1. AlH5C6OCl2 (No. 2): r²SCAN+rVV10 bulk modulus 12 GPa